When O on P's site at the P core of the Lomer edge dislocation in GaP (space group F-43m) (Burgers vector 1/2⟨110⟩, line along ⟨110⟩, glide plane (001), core structure: 5/7 ring, one defect per 15.4 Å of line) is calculated with DFT (r2SCAN) (remark: not checked against measurements; includes the potential of a charged line, which depends on the cell; the crystal between the cell's cores is strongly sheared), the transition level above the bulk valence band (+1/-1, at the core) is 0.75 eV.

When Ga-site Ni impurity at the Lomer edge dislocation with As core in gallium(III) arsenide (GaAs) (space group F-43m) (Burgers vector 1/2⟨110⟩, line along ⟨110⟩, glide plane (001), core structure: 5/7 ring, one defect per 16.0 Å of line) is calculated with DFT (r2SCAN) (remark: not checked against measurements; the crystal between the cell's cores is strongly sheared), the transition level above the bulk valence band (0/-1, in the bulk) is 0.29 eV.